Simulation summary

According to r²SCAN-L, ScSb3Se4TeS in Pm, No. 6 (remark: doubtful: it includes the strain energy of another functional's geometry) has an E_mix (ref. ScSb3Se4Te2 and ScSb3Se4S2, both Pm) of 22.96 meV/atom.